C16H12N2S (space group P-1)
functional: r²SCAN+rVV10
electric field gradient (EFG) V_zz at sulfur nuclei: -18.8 ×10²¹ V/m²
S-site field-gradient asymmetry parameter: 0.94
absolute value of the nuclear quadrupole coupling constant of sulfur: 31.6 MHz
highest ν_NQR(S): 18.0 MHz

La6Bi3As2Se (space group C2/m)
functional: r²SCAN+rVV10
barycentre of the filled part of the Se 4p band referenced to the Fermi energy: -4.13 eV

Sc5MgAl3 (space group P63/mcm)
functional: DFT (r2SCAN)
N(E_F): 0.71 per eV per atom

Mn2Ni4Zn3 (space group P-3m1, no. 164)
functional: DFT (r2SCAN)
volume-normalised absorption cross-section of a small spherical particle in water over 400–700 nm: 18 μm²/μm³
volume-normalised absorption cross-section of a small spherical particle in water over 700–1350 nm: 6.9 μm²/μm³

ytterbium monotelluride (space group Fm-3m, no. 225)
functional: r²SCAN+rVV10
unscreened Drude plasma frequency ħω_p: 1.16 eV
energy of the lowest-lying plasmon: 12.41 eV
solar energy absorption of an opaque layer: 75 %
luminous transmittance T_lum for a 10 nm thin film: 73 %
interband ε_2 averaged over 800–2500 nm: 7.5

MoPt3Zn2 (space group P4/mmm, no. 123)
functional: DFT (r2SCAN)
electric field gradient (EFG) V_zz at zinc nuclei: -2.38 ×10²¹ V/m²
Zn-site field-gradient asymmetry parameter: 0.00
absolute value of the nuclear quadrupole coupling constant of zinc: 7.03 MHz
highest ν_NQR(Zn): 2.11 MHz

Ce6BiS12 (space group R-3, no. 148)
functional: hybrid DFT (HSE06)
calculated VBM–CBM gap: 0.00 eV

CaSc5Pd6 (space group Cmmm, no. 65)
functional: DFT (r2SCAN)
elastic stiffness C11: 161 GPa
elastic stiffness C12: 76.7 GPa
elastic stiffness C13: 85.3 GPa
elastic stiffness C22: 150 GPa
elastic stiffness C23: 82.2 GPa
elastic stiffness C33: 145 GPa

CrSAt (space group Pmmn, no. 59)
functional: r²SCAN+rVV10
Cr–S nearest-neighbor distance: 2.39 Å
Cr–At nearest-neighbor distance: 2.80 Å

Ba2ZnGa2 (space group C2/m, no. 12)
functional: DFT (r2SCAN)
450 nm reflectance: 53 %
550 nm reflectance: 49 %
633 nm reflectance: 47 %
650 nm reflectance: 47 %

Ba9Nb2O(CN2)N8 (space group P-1, no. 2)
functional: DFT (r2SCAN)
r2SCAN band gap before spin-orbit correction: 2.11 eV

Ba2HI2F (space group P-4m2)
functional: r²SCAN+rVV10 shifted to the HSE06 gap
refractive index n (λ → ∞): 1.99
optical dielectric constant: 3.95
refractive index at a wavelength of 589 nm: 2.04
static electronic birefringence: 0.007
birefringence Δn at 589 nm: 0.005
Abbe value: 25

CrRhAs2 (space group Pmn21, no. 31)
functional: DFT (r2SCAN)
bulk modulus B_0: 131 GPa

CsLiNpO3 (space group Cmcm)
functional: hybrid DFT (HSE06)
calculated smallest direct gap: 2.93 eV

MgTi2CoIr2Ga2 (space group P-4m2, no. 115)
functional: DFT (r2SCAN)
maximum ρλ over the transport axes: 26.4 ×10⁻¹⁶ Ω m²

LiCuPaTe3 (space group Cmcm)
functional: r²SCAN+rVV10
magnetic moment per atom: 0.00 μB/atom

Ti3AgC (space group Pm-3m, no. 221)
functional: DFT (r2SCAN)
shear elastic modulus: 115 GPa
Young's modulus: 280 GPa
ν: 0.22
ρ: 5.97 g/cc
bulk modulus −V(∂P/∂V): 165 GPa
universal anisotropic index: 0.13

rubidium tetrafluoroaluminate (space group Pmmn, no. 59)
functional: DFT (r2SCAN)
calculated smallest direct gap: 8.28 eV

Sc5CoPd2 (space group Pbam, no. 55)
functional: DFT (r2SCAN)
maximum ρλ over the transport axes: 44.6 ×10⁻¹⁶ Ω m²

PtSiBi (space group C2/m, no. 12)
functional: DFT (r2SCAN)
volume-normalised absorption cross-section of a small spherical particle in water over 400–700 nm: 13 μm²/μm³
volume-normalised absorption cross-section of a small spherical particle in water over 700–1350 nm: 4.8 μm²/μm³

ZrSnSeS3 (space group Pmn21)
functional: r²SCAN+rVV10
V/N: 24.1 Å^3/atom

La4CoZn3 (space group P4/mmm, no. 123)
functional: DFT (r2SCAN)
enthalpy of formation: -0.23 eV per atom

C6H7N2NaO6 (space group P-1, no. 2)
functional: r²SCAN+rVV10
electric field gradient (EFG) V_zz at sodium nuclei: -0.99 ×10²¹ V/m²
Na-site field-gradient asymmetry parameter: 0.83
absolute value of the nuclear quadrupole coupling constant of sodium: 2.49 MHz
highest ν_NQR(Na): 1.38 MHz

Pd2CuIn (space group P4/mmm, no. 123)
functional: DFT (r2SCAN)
Pd 4d PDOS at E_F (states/eV/Pd atom): 0.12
Cu 3d PDOS at E_F (states/eV/Cu atom): 0.076
In 5s PDOS at E_F (states/eV/In atom): 0.089
In 5p PDOS at E_F (states/eV/In atom): 0.27